Computed values

PBEsol gives BaSrHf2O6 in P4/mmm, No. 123 (-2.4% uniaxial deformation along [110]) an average Poisson strain of 0.463 %. PW91 gives Li2PbSi in P63/mmc (at 2 GPa) an atomic volume of 21.6 Å³ per atom. SevenNet-l3i5 (machine-learned potential) gives Cd$_3$B$_2$Ge$_3$C$_2$ in P$\bar{6}$m2 an atomic volume of 15.5 Å³ per atom. PBE predicts that CoAgSi$_2$ in Pmn2$_1$ has an atomic volume of 15.2 Å³ per atom.